Simulation summary

alpha-Al₂O₃ in R3̄c, Ga_Al–Ga_Al pair, charge +1, spin 1/2, about C1 symmetry, nucleus: Al with 6 O at 1.85 to 1.97 Å, 3.31 Å from the atom with the most spin by HSE06 (remark: the isotropic part lacks core polarization) -> isotropic hyperfine parameter a for ²⁷Al -7.70 MHz, ²⁷Al dipolar hyperfine coupling b (A∥ = a_iso + 2b) 0.56 MHz
wurtzite AlN in P6₃mc, Zn_Al–Hf_Al pair, charge +1, spin 1/2, about Cs symmetry, nucleus: Al with 4 N at 1.87 to 1.90 Å, 1.9 Å from the atom with the most spin, mean of 2 alike by DD-PBE0 on HSE06 geometries (remark: the isotropic part lacks core polarization) -> isotropic hyperfine parameter a for ²⁷Al -23.6 MHz, ²⁷Al dipolar hyperfine coupling b (A∥ = a_iso + 2b) 0.98 MHz